Relaxed structures from a DFT study of atomic C adsorbed on Ir(111) precovered with 9.7 O per nm²

They can include metastable forms and reference structures, such as a clean host or a free molecule. Learned potentials proposed many of the starting structures, and made any amorphous part.

A slab (CIr96O10), relaxed in rev-vdW-DF2 with the first 64 atoms held:
107
Lattice="10.9144 0 0 -5.4572 9.4522 0 0 0 25" pbc="T T F"
Ir 1.364 0.788 6
Ir 4.093 0.788 6
Ir 6.822 0.788 6
Ir 9.55 0.788 6
Ir 0 3.151 6
Ir 2.729 3.151 6
Ir 5.457 3.151 6
Ir 8.186 3.151 6
Ir -1.364 5.514 6
Ir 1.364 5.514 6
Ir 4.093 5.514 6
Ir 6.822 5.514 6
Ir -2.729 7.877 6
Ir 0 7.877 6
Ir 2.729 7.877 6
Ir 5.457 7.877 6
Ir 0 0 8.228
Ir 2.729 0 8.228
Ir 5.457 0 8.228
Ir 8.186 0 8.228
Ir -1.364 2.363 8.228
Ir 1.364 2.363 8.228
Ir 4.093 2.363 8.228
Ir 6.822 2.363 8.228
Ir -2.729 4.726 8.228
Ir 0 4.726 8.228
Ir 2.729 4.726 8.228
Ir 5.457 4.726 8.228
Ir -4.093 7.089 8.228
Ir -1.364 7.089 8.228
Ir 1.364 7.089 8.228
Ir 4.093 7.089 8.228
Ir 0 1.575 10.456
Ir 2.729 1.575 10.456
Ir 5.457 1.575 10.456
Ir 8.186 1.575 10.456
Ir -1.364 3.938 10.456
Ir 1.364 3.938 10.456
Ir 4.093 3.938 10.456
Ir 6.822 3.938 10.456
Ir -2.729 6.301 10.456
Ir 0 6.301 10.456
Ir 2.729 6.301 10.456
Ir 5.457 6.301 10.456
Ir -4.093 8.665 10.456
Ir -1.364 8.665 10.456
Ir 1.364 8.665 10.456
Ir 4.093 8.665 10.456
Ir 1.364 0.788 12.684
Ir 4.093 0.788 12.684
Ir 6.822 0.788 12.684
Ir 9.55 0.788 12.684
Ir 0 3.151 12.684
Ir 2.729 3.151 12.684
Ir 5.457 3.151 12.684
Ir 8.186 3.151 12.684
Ir -1.364 5.514 12.684
Ir 1.364 5.514 12.684
Ir 4.093 5.514 12.684
Ir 6.822 5.514 12.684
Ir -2.729 7.877 12.684
Ir 0 7.877 12.684
Ir 2.729 7.877 12.684
Ir 5.457 7.877 12.684
Ir 8.201 0.009 14.911
Ir 10.897 0.01 14.904
Ir 9.55 2.34 14.899
Ir 1.387 2.373 14.907
Ir 4.091 2.359 14.925
Ir 6.804 2.355 14.884
Ir -2.721 4.714 14.91
Ir -0.024 4.72 14.895
Ir 2.729 4.722 14.929
Ir 5.479 4.738 14.914
Ir -1.344 7.097 14.898
Ir 1.368 7.095 14.918
Ir 4.08 7.076 14.885
Ir 6.815 7.096 14.909
Ir -2.744 9.429 14.896
Ir 0.009 9.443 14.925
Ir -0.037 1.55 17.149
Ir 4.051 3.901 17.144
Ir -1.381 3.965 17.137
Ir -2.789 6.263 17.118
Ir -4.076 8.631 17.139
Ir 1.352 8.643 17.146
Ir 2.724 1.606 17.16
Ir 5.488 1.569 17.206
Ir 8.259 1.572 17.184
Ir 1.394 3.904 17.164
Ir 6.859 3.989 17.189
Ir -0.001 6.283 17.17
Ir 2.749 6.318 17.205
Ir 5.519 6.312 17.185
Ir -1.373 8.646 17.178
Ir 4.125 8.73 17.185
C -1.459 7.019 18.259
O 1.37 0.778 18.422
O 6.862 0.755 18.436
O -0.006 3.155 18.424
O 5.454 3.202 18.427
O 4.145 5.474 18.423
O 2.728 7.914 18.443
O 4.058 0.77 18.465
O 8.22 3.181 18.479
O 1.35 5.474 18.467
O 5.506 7.885 18.479

A slab (CIr96O10), relaxed in rev-vdW-DF2 with the first 64 atoms held:
107
Lattice="10.9144 0 0 -5.4572 9.4522 0 0 0 25" pbc="T T F"
Ir 1.364 0.788 6
Ir 4.093 0.788 6
Ir 6.822 0.788 6
Ir 9.55 0.788 6
Ir 0 3.151 6
Ir 2.729 3.151 6
Ir 5.457 3.151 6
Ir 8.186 3.151 6
Ir -1.364 5.514 6
Ir 1.364 5.514 6
Ir 4.093 5.514 6
Ir 6.822 5.514 6
Ir -2.729 7.877 6
Ir 0 7.877 6
Ir 2.729 7.877 6
Ir 5.457 7.877 6
Ir 0 0 8.228
Ir 2.729 0 8.228
Ir 5.457 0 8.228
Ir 8.186 0 8.228
Ir -1.364 2.363 8.228
Ir 1.364 2.363 8.228
Ir 4.093 2.363 8.228
Ir 6.822 2.363 8.228
Ir -2.729 4.726 8.228
Ir 0 4.726 8.228
Ir 2.729 4.726 8.228
Ir 5.457 4.726 8.228
Ir -4.093 7.089 8.228
Ir -1.364 7.089 8.228
Ir 1.364 7.089 8.228
Ir 4.093 7.089 8.228
Ir 0 1.575 10.456
Ir 2.729 1.575 10.456
Ir 5.457 1.575 10.456
Ir 8.186 1.575 10.456
Ir -1.364 3.938 10.456
Ir 1.364 3.938 10.456
Ir 4.093 3.938 10.456
Ir 6.822 3.938 10.456
Ir -2.729 6.301 10.456
Ir 0 6.301 10.456
Ir 2.729 6.301 10.456
Ir 5.457 6.301 10.456
Ir -4.093 8.665 10.456
Ir -1.364 8.665 10.456
Ir 1.364 8.665 10.456
Ir 4.093 8.665 10.456
Ir 1.364 0.788 12.684
Ir 4.093 0.788 12.684
Ir 6.822 0.788 12.684
Ir 9.55 0.788 12.684
Ir 0 3.151 12.684
Ir 2.729 3.151 12.684
Ir 5.457 3.151 12.684
Ir 8.186 3.151 12.684
Ir -1.364 5.514 12.684
Ir 1.364 5.514 12.684
Ir 4.093 5.514 12.684
Ir 6.822 5.514 12.684
Ir -2.729 7.877 12.684
Ir 0 7.877 12.684
Ir 2.729 7.877 12.684
Ir 5.457 7.877 12.684
Ir 1.367 2.362 14.833
Ir 5.458 0 14.926
Ir 8.195 0.002 14.928
Ir -1.359 2.373 14.91
Ir 4.096 2.371 14.911
Ir 6.825 2.379 14.888
Ir -0.006 4.716 14.91
Ir 2.739 4.713 14.915
Ir 5.473 4.734 14.919
Ir 8.172 4.734 14.919
Ir -1.376 7.078 14.888
Ir 1.368 7.08 14.928
Ir 4.107 7.081 14.89
Ir 6.822 7.071 14.919
Ir -5.441 9.449 14.914
Ir -2.734 9.446 14.91
Ir -0.004 1.572 17.115
Ir 2.745 1.566 17.122
Ir 1.365 3.943 17.115
Ir 1.368 8.663 17.142
Ir 5.388 1.569 17.158
Ir 8.264 1.576 17.159
Ir -1.31 3.907 17.155
Ir 4.041 3.898 17.155
Ir 0.038 6.233 17.159
Ir 2.693 6.225 17.158
Ir -4.084 8.73 17.155
Ir -1.394 8.727 17.158
Ir 4.141 8.733 17.158
Ir 6.824 3.912 17.281
Ir -2.704 6.312 17.281
Ir 5.444 6.309 17.284
C 1.369 2.36 18.254
O 6.83 0.803 18.386
O -0.009 7.861 18.386
O 2.752 7.863 18.378
O 5.349 3.086 18.477
O 8.303 3.09 18.478
O -1.253 5.443 18.478
O 3.992 5.44 18.476
O 6.827 5.51 18.523
O -2.726 8.003 18.477
O 5.471 8.001 18.476

A slab (CIr96O10), relaxed in rev-vdW-DF2 with the first 64 atoms held:
107
Lattice="10.9144 0 0 -5.4572 9.4522 0 0 0 25" pbc="T T F"
Ir 1.364 0.788 6
Ir 4.093 0.788 6
Ir 6.822 0.788 6
Ir 9.55 0.788 6
Ir 0 3.151 6
Ir 2.729 3.151 6
Ir 5.457 3.151 6
Ir 8.186 3.151 6
Ir -1.364 5.514 6
Ir 1.364 5.514 6
Ir 4.093 5.514 6
Ir 6.822 5.514 6
Ir -2.729 7.877 6
Ir 0 7.877 6
Ir 2.729 7.877 6
Ir 5.457 7.877 6
Ir 0 0 8.228
Ir 2.729 0 8.228
Ir 5.457 0 8.228
Ir 8.186 0 8.228
Ir -1.364 2.363 8.228
Ir 1.364 2.363 8.228
Ir 4.093 2.363 8.228
Ir 6.822 2.363 8.228
Ir -2.729 4.726 8.228
Ir 0 4.726 8.228
Ir 2.729 4.726 8.228
Ir 5.457 4.726 8.228
Ir -4.093 7.089 8.228
Ir -1.364 7.089 8.228
Ir 1.364 7.089 8.228
Ir 4.093 7.089 8.228
Ir 0 1.575 10.456
Ir 2.729 1.575 10.456
Ir 5.457 1.575 10.456
Ir 8.186 1.575 10.456
Ir -1.364 3.938 10.456
Ir 1.364 3.938 10.456
Ir 4.093 3.938 10.456
Ir 6.822 3.938 10.456
Ir -2.729 6.301 10.456
Ir 0 6.301 10.456
Ir 2.729 6.301 10.456
Ir 5.457 6.301 10.456
Ir -4.093 8.665 10.456
Ir -1.364 8.665 10.456
Ir 1.364 8.665 10.456
Ir 4.093 8.665 10.456
Ir 1.364 0.788 12.684
Ir 4.093 0.788 12.684
Ir 6.822 0.788 12.684
Ir 9.55 0.788 12.684
Ir 0 3.151 12.684
Ir 2.729 3.151 12.684
Ir 5.457 3.151 12.684
Ir 8.186 3.151 12.684
Ir -1.364 5.514 12.684
Ir 1.364 5.514 12.684
Ir 4.093 5.514 12.684
Ir 6.822 5.514 12.684
Ir -2.729 7.877 12.684
Ir 0 7.877 12.684
Ir 2.729 7.877 12.684
Ir 5.457 7.877 12.684
Ir 2.734 0.023 14.883
Ir 8.185 0.019 14.888
Ir -1.355 2.352 14.93
Ir 1.339 2.357 14.896
Ir 4.096 2.358 14.936
Ir 6.838 2.372 14.912
Ir -0.001 4.7 14.895
Ir 2.735 4.736 14.909
Ir 5.458 4.702 14.925
Ir 8.176 4.739 14.922
Ir -1.375 7.063 14.882
Ir 1.376 7.085 14.91
Ir 4.111 7.102 14.905
Ir 6.806 7.104 14.905
Ir -0.002 9.443 14.912
Ir 5.458 9.432 14.907
Ir -2.67 6.336 17.137
Ir 2.69 6.311 17.122
Ir -0.004 6.378 17.104
Ir -1.354 8.653 17.101
Ir 2.752 1.534 17.164
Ir 5.392 1.462 17.153
Ir 0.014 1.595 17.162
Ir 1.354 3.939 17.166
Ir -1.33 3.959 17.182
Ir 4.059 3.951 17.195
Ir 6.865 3.95 17.226
Ir 5.471 6.389 17.17
Ir -4.099 8.638 17.17
Ir 1.304 8.618 17.178
Ir 4.141 8.631 17.179
Ir 8.18 1.545 17.256
C 0.02 4.862 18.271
O 1.384 0.78 18.447
O 5.437 3.067 18.384
O 4.071 5.567 18.421
O 6.855 5.593 18.436
O 2.691 7.85 18.439
O 6.726 0.71 18.48
O 9.611 0.754 18.463
O 2.696 3.125 18.467
O 8.255 3.187 18.502
O -2.631 7.903 18.466

A slab (Ir96O10), relaxed in rev-vdW-DF2 with the first 64 atoms held:
106
Lattice="10.9144 0 0 -5.4572 9.4522 0 0 0 25" pbc="T T F"
Ir 1.364 0.788 6
Ir 4.093 0.788 6
Ir 6.822 0.788 6
Ir 9.55 0.788 6
Ir 0 3.151 6
Ir 2.729 3.151 6
Ir 5.457 3.151 6
Ir 8.186 3.151 6
Ir -1.364 5.514 6
Ir 1.364 5.514 6
Ir 4.093 5.514 6
Ir 6.822 5.514 6
Ir -2.729 7.877 6
Ir 0 7.877 6
Ir 2.729 7.877 6
Ir 5.457 7.877 6
Ir 0 0 8.228
Ir 2.729 0 8.228
Ir 5.457 0 8.228
Ir 8.186 0 8.228
Ir -1.364 2.363 8.228
Ir 1.364 2.363 8.228
Ir 4.093 2.363 8.228
Ir 6.822 2.363 8.228
Ir -2.729 4.726 8.228
Ir 0 4.726 8.228
Ir 2.729 4.726 8.228
Ir 5.457 4.726 8.228
Ir -4.093 7.089 8.228
Ir -1.364 7.089 8.228
Ir 1.364 7.089 8.228
Ir 4.093 7.089 8.228
Ir 0 1.575 10.456
Ir 2.729 1.575 10.456
Ir 5.457 1.575 10.456
Ir 8.186 1.575 10.456
Ir -1.364 3.938 10.456
Ir 1.364 3.938 10.456
Ir 4.093 3.938 10.456
Ir 6.822 3.938 10.456
Ir -2.729 6.301 10.456
Ir 0 6.301 10.456
Ir 2.729 6.301 10.456
Ir 5.457 6.301 10.456
Ir -4.093 8.665 10.456
Ir -1.364 8.665 10.456
Ir 1.364 8.665 10.456
Ir 4.093 8.665 10.456
Ir 1.364 0.788 12.684
Ir 4.093 0.788 12.684
Ir 6.822 0.788 12.684
Ir 9.55 0.788 12.684
Ir 0 3.151 12.684
Ir 2.729 3.151 12.684
Ir 5.457 3.151 12.684
Ir 8.186 3.151 12.684
Ir -1.364 5.514 12.684
Ir 1.364 5.514 12.684
Ir 4.093 5.514 12.684
Ir 6.822 5.514 12.684
Ir -2.729 7.877 12.684
Ir 0 7.877 12.684
Ir 2.729 7.877 12.684
Ir 5.457 7.877 12.684
Ir 5.473 0.003 14.913
Ir 8.205 0.009 14.917
Ir 10.902 0.007 14.91
Ir 9.551 2.342 14.908
Ir 1.385 2.373 14.9
Ir 4.089 2.354 14.925
Ir 6.803 2.359 14.89
Ir -0.02 4.715 14.89
Ir 2.724 4.721 14.929
Ir 5.478 4.736 14.921
Ir 8.185 4.702 14.908
Ir -1.347 7.097 14.892
Ir 1.377 7.096 14.909
Ir 4.082 7.075 14.885
Ir 6.805 7.093 14.91
Ir -2.744 9.435 14.887
Ir 4.04 3.896 17.145
Ir -2.682 6.322 17.059
Ir -0.079 6.33 17.125
Ir -1.371 8.565 17.126
Ir -0.04 1.549 17.155
Ir 5.48 1.538 17.197
Ir 2.736 1.586 17.158
Ir 8.254 1.574 17.184
Ir 1.383 3.915 17.158
Ir -1.376 3.999 17.16
Ir 6.874 4.007 17.181
Ir 2.724 6.325 17.198
Ir 5.542 6.303 17.18
Ir -4.045 8.617 17.157
Ir 1.327 8.626 17.157
Ir 4.129 8.722 17.185
O 4.062 0.644 18.427
O 6.856 0.749 18.436
O 1.379 0.775 18.421
O -0.003 3.161 18.425
O 5.455 3.191 18.405
O 1.243 5.538 18.419
O 4.135 5.474 18.406
O 2.725 7.911 18.44
O 8.215 3.199 18.478
O 5.52 7.867 18.475
